Calculated properties

## MoF3 (space group Pm-3m)
SCAN results
largest spin moment on one atom: 2.538 μB
expt.: MoF3 (rhombohedral VF3 type, R-3c): ordered moment = 3 μB (for Mo, approximate, neutron diffraction)